Computed values

| compound | space group | theory | result |
|---|---|---|---|
| Ta2RhAu | #123 | PBEsol+DMFT | maximum long-time d-shell magnetic moment in the paramagnetic phase 0.070 Bohr magnetons; maximum instantaneous local moment of a d shell 1.239 Bohr magnetons; mass enhancement m*/m 1.035 |
| Nb6IrAl | #200 | HSE06 | near-Fermi-level density of states (DOS, window half-width ≈ 0.2 eV) 0.668 states/eV per atom; shear modulus (VRH average) 101.4 GPa; isotropic Young's modulus in the Voigt–Reuss–Hill (VRH) scheme 261.9 GPa; second-order elastic constant C11 399.2 GPa; second-order elastic constant C12 114.6 GPa; second-order elastic constant C44 80.59 GPa |